Calculated properties

YCrPoO$_{6}$ [P$\bar{3}$1c] | r2SCAN meta-GGA | ab-plane effective electron mass: 8.2 m₀ | effective electron mass in the c direction: 5.5 m₀
Li4IrTcO6 [C2] | r2SCAN meta-GGA | electron effective mass at 6° from [101]: 4.4 m₀ | electron effective mass at 6° from [10$\bar{1}$]: 8.8 m₀ | electron effective mass m$_{e}$* along the b direction: 14 m₀
Ag$_{2}$TeSe$_{2}$S [Cc] | r2SCAN+rVV10 | electron effective mass at 4° from [101]: 0.24 m₀ | electron effective mass m$_{e}$* along the b direction: 0.56 m₀ | electron effective mass at 6° from [10$\bar{1}$]: 1.4 m₀
TlNiTcF$_{6}$ [Imma] | r2SCAN+U | m$_{e}$* along a: 3.5 m₀ | electron effective mass m$_{e}$* along the b direction: 10 m₀ | effective electron mass in the c direction: 25 m₀
BaYAgSe$_{3}$ [P2$_{1}$/m] | r2SCAN+rVV10 | electron effective mass m$_{e}$* along the b direction: 0.31 m₀ | electron effective mass along a direction 5° from [100]: 0.37 m₀ | electron effective mass along a direction 5° from the reciprocal axis c*: 2.5 m₀
CsNaPdBi$_{2}$ [Cmcm] | r2SCAN+rVV10 | m$_{e}$* along a: 0.11 m₀ | effective electron mass in the c direction: 0.75 m₀ | electron effective mass m$_{e}$* along the b direction: 3.8 m₀
CsLiSe [P4/nmm] | r2SCAN+rVV10 | ab-plane effective electron mass: 0.48 m₀
Na3NbO4 [P2/c] | r2SCAN meta-GGA | electron effective mass along a direction 2° from [001]: 3.2 m₀ | conduction-band effective mass 2° off the bc-plane normal: 5.2 m₀ | electron effective mass m$_{e}$* along the b direction: 7.6 m₀
C$_{13}$H$_{4}$O$_{2}$S$_{5}$ [P$\bar{1}$] | r2SCAN+rVV10 | conduction-band effective mass 6° off the bc-plane normal: 2.4 m₀ | electron effective mass along a direction 13° from [001]: 7.0 m₀ | conduction-band effective mass at 23° to the b direction: 12 m₀
RbTh$_{2}$(PO$_{4}$)$_{3}$ [C2/c] | r2SCAN meta-GGA | electron effective mass along a direction 21° from [001]: 19 m₀ | electron effective mass m$_{e}$* along the b direction: 38 m₀ | electron effective mass at 7° from [101]: 44 m₀
AsI$_{3}$F$_{6}$ [P$\bar{1}$] | r2SCAN+rVV10 | electron effective mass at 17° from [111]: 2.4 m₀ | electron effective mass at 19° from [11$\bar{1}$]: 5.4 m₀ | electron effective mass at 17° from [1$\bar{1}$0]: 18 m₀
Ca₂CuTeO₆ [P2₁/c] | r2SCAN meta-GGA | electron effective mass along a direction 18° from [001]: 3.4 m₀ | electron effective mass m$_{e}$* along the b direction: 11 m₀ | conduction-band effective mass 18° off the bc-plane normal: 14 m₀
C$_{9}$H$_{12}$O$_{4}$ [P$\bar{1}$] | r2SCAN+rVV10 | electron effective mass along a direction 5° from [001]: 2.2 m₀ | conduction-band effective mass 18° off the bc-plane normal: 7.3 m₀ | electron effective mass at 24° from [110]: 24 m₀
CaCrO3 [C2/c] | r2SCAN+U | conduction-band effective mass 6° off the bc-plane normal: 1.3 m₀ | electron effective mass m$_{e}$* along the b direction: 3.7 m₀ | electron effective mass along a direction 6° from [001]: 4.1 m₀
Sr$_{9}$Ni$_{7}$O$_{21}$ [R$\bar{3}$c] | r2SCAN+U | ab-plane effective electron mass: 18 m₀ | effective electron mass in the c direction: 9.3 m₀
Li2Cu5Si4O14 [P-1] | r2SCAN meta-GGA | conduction-band effective mass 23° off the bc-plane normal: 9.5 m₀
PuIClF [R3m] | r2SCAN+rVV10 | ab-plane effective electron mass: 32 m₀
C$_{14}$H$_{12}$MnNO$_{3}$ [P$\bar{1}$] | r2SCAN+rVV10 | electron effective mass along a direction 2° from [100]: 11 m₀ | conduction-band effective mass at 10° to the b direction: 27 m₀
Cs$_{4}$FeO$_{3}$ [P$\bar{1}$] | r2SCAN+U+rVV10 | electron effective mass at 11° from [110]: 0.45 m₀ | electron effective mass at 18° from [1$\bar{1}$0]: 0.48 m₀ | electron effective mass along a direction 19° from the reciprocal axis c*: 0.61 m₀
IrICl$_{2}$ [P$\bar{1}$] | r2SCAN+rVV10 | conduction-band effective mass along the [10$\bar{1}$] axis: 1.2 m₀ | conduction-band effective mass at 16° to the b direction: 2.0 m₀ | electron effective mass at 19° from [101]: 4.9 m₀
RaSr$_{3}$Cl$_{8}$ [I4/mmm] | r2SCAN+rVV10 | ab-plane effective electron mass: 0.48 m₀ | effective electron mass in the c direction: 0.49 m₀
NpHfSe$_{4}$ [Imma] | r2SCAN+rVV10 | electron effective mass m$_{e}$* along the b direction: 4.2 m₀ | effective electron mass in the c direction: 7.2 m₀ | m$_{e}$* along a: 15 m₀
Ba5Ru2O9(O2) [C2/c] | r2SCAN meta-GGA | electron effective mass m$_{e}$* along the b direction: 2.7 m₀ | m$_{e}$* along a: 7.7 m₀
YAlSe$_{3}$ [Pm] | r2SCAN+rVV10 | electron effective mass m$_{e}$* along the b direction: 0.29 m₀ | electron effective mass at 3° from [101]: 0.46 m₀ | electron effective mass at 14° from [10$\bar{1}$]: 3.0 m₀